First-principles data

## (001) face of bare monoclinic HfO2, ordered monolayer of the carboxylic acid C12H24O2 (R-COOH → RCOO* + H*, R = undecyl, H* on a surface anion), 3.79 molecules per nm², 1 per cell
rev-vdW-DF2 results
remark: includes a rearrangement of the surface
number of gauche torsions along the tails, N_g: 0 per cell
⟨N_bonds⟩ (molecule–surface): 3 per molecule
mean bond length between adsorbate O and surface Hf: 2.34 Å

## (001) face of bare monoclinic WO3, ordered monolayer of the amine C10H6F17N (R-NH2 → RNH2*, R = 1H,1H,2H,2H-perfluorodecyl), 1.84 molecules per nm², 1 per cell
rev-vdW-DF2 results
number of gauche torsions along the tails, N_g: 0 per cell
⟨N_bonds⟩ (molecule–surface): 1 per molecule
d(N_mol–W_surf): 2.36 Å

## bare (0001)-oriented ruthenium surface, ordered monolayer of the alkyne C6H10 (R-C≡CH → RCC* + ½ H2, R = butyl), 5.29 molecules per nm², 1 per cell
rev-vdW-DF2 results
number of gauche torsions along the tails, N_g: 0 per cell
⟨N_bonds⟩ (molecule–surface): 6 per molecule
mean bond length between adsorbate C and surface Ru: 2.15 Å

## bare (110)-oriented molybdenum surface, ordered monolayer of the alkyne C10H18 (R-C≡CH → RCC* + ½ H2, R = octyl), 4.77 molecules per nm², 1 per cell
rev-vdW-DF2 results
number of gauche torsions along the tails, N_g: 0 per cell
⟨N_bonds⟩ (molecule–surface): 6 per molecule
mean bond length between adsorbate C and surface Mo: 2.22 Å

## hydroxylated (0001) surface of α-quartz SiO2 (geminal silanols, 9.7 OH/nm²), ordered monolayer of the aminosilane C12H29NSi (O-H* + R-SiMe2(NMe2) → O-SiMe2R* + HNMe2, R = octyl), 2.44 molecules per nm², 2 per cell
rev-vdW-DF2 results
number of gauche torsions along the tails, N_g: 0 per cell
⟨N_bonds⟩ (molecule–surface): 1 per molecule
mean bond length between adsorbate Si and surface O: 1.70 Å

## bare (111)-oriented copper surface, ordered monolayer of the carboxylic acid C13H23F3O2 (R-COOH → RCOO* + ½ H2, R = 12,12,12-trifluorododecyl), 4.55 molecules per nm², 1 per cell
rev-vdW-DF2 results
number of gauche torsions along the tails, N_g: 0 per cell
⟨N_bonds⟩ (molecule–surface): 2 per molecule
mean bond length between adsorbate O and surface Cu: 2.03 Å

## bare (110)-oriented tungsten surface, ordered monolayer of the phosphonic acid C10H6F17O3P (R-PO(OH)2 → RPO3* + H2, R = 1H,1H,2H,2H-perfluorodecyl), 2.83 molecules per nm², 1 per cell
rev-vdW-DF2 results
number of gauche torsions along the tails, N_g: 0 per cell
⟨N_bonds⟩ (molecule–surface): 3 per molecule
mean bond length between adsorbate O and surface W: 2.07 Å

## clean Cu2O(111), ordered monolayer of the phosphonic acid C6H6F9O3P (R-PO(OH)2 → RPO3H* + H*, R = 1H,1H,2H,2H-perfluorohexyl, H* on a surface anion), 3.23 molecules per nm², 1 per cell
rev-vdW-DF2 results
remark: a non-stoichiometric surface may be more stable; includes a rearrangement of the surface
number of gauche torsions along the tails, N_g: 0 per cell
⟨N_bonds⟩ (molecule–surface): 1 per molecule
d(O_mol–Cu_surf): 1.86 Å

## clean TiN(100), ordered monolayer of the amine C18H39N (R-NH2 → RNH2*, R = octadecyl), 4.48 molecules per nm², 2 per cell
rev-vdW-DF2 results
number of gauche torsions along the tails, N_g: 0 per cell
⟨N_bonds⟩ (molecule–surface): 1 per molecule
mean bond length between adsorbate N and surface Ti: 2.35 Å

## TiO2(101) (anatase, clean surface), ordered monolayer of the carboxylic acid C12H24O2 (R-COOH → RCOO* + H*, R = undecyl, H* on a surface anion), 5.17 molecules per nm², 2 per cell
rev-vdW-DF2 results
number of gauche torsions along the tails, N_g: 0 per cell
⟨N_bonds⟩ (molecule–surface): 1 per molecule
mean bond length between adsorbate O and surface Ti: 1.92 Å

## α-Al2O3 (surface orientation (0001), no adsorbates), ordered monolayer of the carboxylic acid C12H24O3 (R-COOH → RCOO* + H*, R = 11-hydroxyundecyl, H* on a surface anion), 3.41 molecules per nm², 2 per cell
rev-vdW-DF2 results
number of gauche torsions along the tails, N_g: 0 per cell
⟨N_bonds⟩ (molecule–surface): 1.5 per molecule
mean bond length between adsorbate O and surface Al: 1.84 Å